We ran r2SCAN+rVV10 on Ba$_3$AlSb$_3$ in Cmce and found that its volume is 38.5 Å³/atom.
We ran r2SCAN meta-GGA on LiScAgIn in F-43m and found that its mean Bader charge (Li) is 0.84 e, its mean Bader charge (Sc) is 1.44 e, its mean Bader charge (Ag) is -1.43 e and its mean Bader charge (In) is -0.85 e.